Calculated properties

monoclinic HfO2, tin replacing hafnium paired with zirconium replacing hafnium, defect charge -1, electron spin 1/2, point symmetry ~C1 by r2SCAN on HSE06 geometries (remark: this charge is never the stable one) => net spin on all the Hf atoms 0.09 electrons, net spin on all the O atoms 0.50 electrons, net spin on all the Sn atoms 0.39 electrons, net spin on all the Zr atoms 0.02 electrons
ordered Hf0.5Zr0.5O2 (Pc, #7), strontium replacing hafnium paired with an oxygen-site vacancy, polar orthorhombic phase, alternating Hf/Zr (001) layers, charge state +1, S = 1/2, O site coordinated by 2 Hf and 1 Zr (average distance 2.11 Å), approximately C1 symmetry by HSE06 (remark: this charge is never the stable one) => net spin on all the Hf atoms -0.01 electrons, net spin on all the O atoms 1.03 electrons, net spin on all the Sr atoms 0.01 electrons, net spin on all the Zr atoms -0.02 electrons